Calculated properties

We ran r2SCAN meta-GGA on the (10-11) face of La6SbO12 in R-3, no. 148 (O termination above LaO) and found that its isotropic part of the surface stress tensor (positive for tension) is 0.2 N/m.
When the (001) face of Sc2Nb3Ge4 in Pnma, no. 62 (Nb termination above 2 Ge) is calculated with r2SCAN meta-GGA, the isotropic part of the surface stress tensor (positive for tension) is 1.2 N/m.
We ran r2SCAN meta-GGA on the (100) face of BaPt2 in Fd-3m, no. 227 (half a layer of Ba termination above 2 Pt) and found that its isotropic part of the surface stress tensor (positive for tension) is 1.4 N/m.
We ran r2SCAN meta-GGA on the (110) face of Cu3Sn in Pm-3m, no. 221 (half a layer of CuSn termination above 2 Cu) and found that its isotropic part of the surface stress tensor (positive for tension) is 1.8 N/m.
We ran r2SCAN meta-GGA on the (110) face of Hf3Si in Pm-3m, no. 221 (half a layer of Hf termination above HfSi) and found that its isotropic part of the surface stress tensor (positive for tension) is 2.7 N/m.
When the (111) face of Heusler Co2FeSi (half a layer of Fe termination above Co) is calculated with r2SCAN meta-GGA, the isotropic part of the surface stress tensor (positive for tension) is 3.3 N/m.
We ran r2SCAN+rVV10 on the (110) surface of In2SeS2 in I41md (ending in In over half a plane of S and Se) and found that its isotropic part of the surface stress tensor (positive for tension) is 0.0 N/m.
When the (11-1) face of CoPO3F·3H2O in P-1, no. 2 (2 O termination above 2 H) is calculated with r2SCAN+U+rVV10, the isotropic part of the surface stress tensor (positive for tension) is 0.5 N/m.
We ran r2SCAN meta-GGA on the (001) face of Y4Si2O7S3 in I41/amd, no. 141 (half a layer of S termination above 4 O) and found that its isotropic part of the surface stress tensor (positive for tension) is 1.8 N/m.
When the (210) face of KSrPS4 in Pnma, no. 62 (K termination above S) is calculated with r2SCAN+rVV10, the isotropic part of the surface stress tensor (positive for tension) is 0.1 N/m.
When the (100) face of A15 Nb3Ir (half a layer of Nb termination above Nb2Ir) is calculated with r2SCAN meta-GGA, the isotropic part of the surface stress tensor (positive for tension) is 3.0 N/m.
When the (001) face of Be(H2PO2)2 in P41212, no. 92 (H termination above P) is calculated with r2SCAN+rVV10, the isotropic part of the surface stress tensor (positive for tension) is -0.2 N/m.